Compound; System; Theory; Remark; ⁶⁹Ga Fermi-contact hyperfine constant [MHz]; ⁶⁹Ga principal hyperfine coupling (smallest in magnitude) [MHz]; Intermediate-magnitude principal value of the ⁶⁹Ga hyperfine tensor [MHz]; Largest-magnitude principal value of the ⁶⁹Ga hyperfine tensor [MHz]
amorphous InGaZnO_x (In/Ga/Zn molar ratio 1/3/6); "Ga atom (neighbours O at 1.84, 1.86 and 1.86 Å; nearest metal Ga at 2.61 Å; 3.25 Å from the defect) with the most spin in its sphere at an O vacancy holding one H (charge 0; as H on metal; the missing O was bonded to 1 Ga and 3 Zn; nearest metals Zn at 1.5 Å, Ga at 2.1 Å, Zn at 2.6 Å, Zn at 3.1 Å and Ga at 3.2 Å)"; r²SCAN; "not checked against measurements; a learned potential made the glass; this method's Ga and In couplings were 30 to 70% too small in two measured radicals; the isotropic part lacks core polarization; this form is never the stable one in HSE06"; 1009; 942; 948; 1137
amorphous Ga-Zn-O with Ga:Zn = 5:1; "Ga atom (neighbours O at 1.80, 1.88 and 1.88 Å; nearest metal Ga at 2.67 Å; 1.84 Å from the defect) with the most spin in its sphere at an O vacancy holding one H (charge 0; as H on metal; the missing O was bonded to 3 Ga; nearest metals Ga at 1.5 Å, Ga at 1.8 Å, Ga at 2.1 Å, Ga at 3.2 Å and Ga at 3.7 Å)"; HSE06 on r²SCAN geometries; "not checked against measurements; a learned potential made the glass; this method's Ga and In couplings were 30 to 70% too small in two measured radicals; the isotropic part lacks core polarization; this form is never the stable one in HSE06"; 1627; 1554; 1555; 1773
amorphous InGaZnO_x (In/Ga/Zn molar ratio 1/2/1); "Ga atom (neighbours O at 1.90, 1.94, 1.96, 1.99 and 2.09 Å; nearest metal In at 2.87 Å; 3.3 Å from the defect) at interstitial H (charge 0; as H on metal; nearest metals Zn at 1.7 Å, Ga at 2.5 Å, Ga at 2.8 Å, Ga at 2.9 Å and In at 2.9 Å)"; HSE06 on r²SCAN geometries; "a learned potential made the glass; this method's Ga and In couplings were 30 to 70% too small in two measured radicals; the isotropic part lacks core polarization; this form is never the stable one in HSE06"; -18.8; -17.8; -19.1; -19.5
amorphous InGaZnO4 (cooled at 270 K/ps); "Ga atom (neighbours O at 1.80, 1.83 and 1.90 Å; nearest metal In at 2.95 Å; 1.83 Å from the defect) with the most spin in its sphere at an O vacancy (charge +1; the missing O was bonded to 2 In and 1 Ga; nearest metals Ga at 1.8 Å, In at 2.0 Å, In at 2.5 Å, Ga at 3.5 Å and In at 3.5 Å)"; r²SCAN; "not checked against measurements; a learned potential made the glass; this method's Ga and In couplings were 30 to 70% too small in two measured radicals; the isotropic part lacks core polarization; this form is never the stable one in HSE06"; 2168; 2096; 2099; 2310
amorphous InGaZnO_x (In/Ga/Zn molar ratio 2/3/1); "Ga atom (neighbours O at 1.82, 1.84 and 1.87 Å; nearest metal Zn at 3.10 Å; 1.91 Å from the defect) with the most spin in its sphere at an O vacancy (charge +1; the missing O was bonded to 2 In and 2 Ga; nearest metals Ga at 1.9 Å, In at 2.3 Å, Ga at 2.5 Å, In at 2.8 Å and In at 3.6 Å)"; HSE06 on r²SCAN geometries; "not checked against measurements; a learned potential made the glass; it may ionize in a larger cell; this method's Ga and In couplings were 30 to 70% too small in two measured radicals; the isotropic part lacks core polarization; this form is never the stable one in HSE06"; 1762; 1696; 1697; 1894
amorphous Ga-Zn oxide (Ga:Zn = 1:2); "Ga atom (neighbours O at 1.79, 1.82 and 1.86 Å; nearest metal Zn at 3.16 Å; 1.85 Å from the defect) with the most spin in its sphere at an O vacancy (charge +1; the missing O was bonded to 1 Ga and 2 Zn; nearest metals Ga at 1.9 Å, Zn at 2.2 Å, Zn at 2.3 Å, Zn at 3.3 Å and Zn at 3.4 Å)"; r²SCAN; "not checked against measurements; a learned potential made the glass; this method's Ga and In couplings were 30 to 70% too small in two measured radicals; the isotropic part lacks core polarization; this form is never the stable one in HSE06"; 1394; 1332; 1334; 1516
amorphous Ga2O3; "Ga atom (neighbours O at 1.84, 1.89, 1.91, 1.91 and 2.30 Å; nearest metal Ga at 2.79 Å; 4.67 Å from the defect) at an O vacancy holding one H (charge 0; as H on metal; the missing O was bonded to 3 Ga; nearest metals Ga at 1.7 Å, Ga at 2.0 Å, Ga at 2.2 Å, Ga at 3.0 Å and Ga at 3.4 Å)"; LAK on r²SCAN geometries; "not checked against measurements; a learned potential made the glass; the isotropic part lacks core polarization; this form is never the stable one in HSE06"; 90.0; 86.0; 86.0; 96.0
amorphous Ga-Zn oxide (Ga:Zn = 1:1); "Ga atom (neighbours O at 1.79, 1.85 and 1.87 Å; nearest metal Ga at 2.60 Å; 1.61 Å from the defect) with the most spin in its sphere at an O vacancy (charge +1; the missing O was bonded to 3 Ga; nearest metals Ga at 1.6 Å, Ga at 1.9 Å, Ga at 2.7 Å, Zn at 3.2 Å and Zn at 3.2 Å)"; r²SCAN; "not checked against measurements; a learned potential made the glass; this method's Ga and In couplings were 30 to 70% too small in two measured radicals; the isotropic part lacks core polarization; this form is never the stable one in HSE06"; 951; 881; 887; 1085